Simulation summary

| crystal | system | theory | La Bader charge (mean of 2 atoms, 2.1 Å from defect centre) [e] | q_Bader(La) for one atom 2.9 Å from the defect center [e] | O Bader charge (mean of 2 atoms, 3.0 Å from defect centre) [e] | O Bader charge (mean of 2 atoms, 3.2 Å from defect centre) [e] | O Bader charge (mean of 2 atoms, 3.3 Å from defect centre) [e] | La Bader charge (mean of 2 atoms, 3.4 Å from defect centre) [e] |
|---|---|---|---|---|---|---|---|---|
| hexagonal lanthanum sesquioxide | V_O–N_O, charge +1, on the O site with 4 La at 2.37 to 2.45 Å and the O site with 6 La at 2.73 Å | r2SCAN meta-GGA | 2.01 | 2.06 | -1.44 | -1.38 | -1.35 | 2.06 |